MgCdZn2Te4 [P3m1, no. 156], Bi(Te) (next to 4 Zn), 1 in every 16 substituted by r2SCAN+D4 -> substitution energy 2.09 eV
Ta3Cr8Ga [P3m1], Fe substituting for Cr (site 2 of 4), 1 in 24 by r2SCAN -> substitution energy -0.08 eV
ZnTe (zinc telluride) [P6422, no. 181], Cr(Zn), 1 in every 12 substituted by LDA (remark: doubtful: it includes the strain energy of another functional's geometry) -> substitution energy 1.58 eV
Au2Sb [P63/mmc, no. 194], Ga(Sb), 1 in every 8 substituted by PET-OMAD-S (machine-learned potential) -> substitution energy -0.19 eV